Simulation summary

Formula & Symmetry & Method & Shear modulus [GPa] & Young's modulus [GPa] & Poisson's ratio σ & ρ$_{calc}$ [g cm⁻³] & Inverse volume compressibility [GPa] & Universal anisotropy index (5G_V/G$_{R}$ + K$_{V}$/K$_{R}$ − 6) \\
\hline
Bi5S7 & C2/m & r2SCAN+rVV10 & 14.7 & 39.8 & 0.35 & 6.84 & 43.1 & 0.78 \\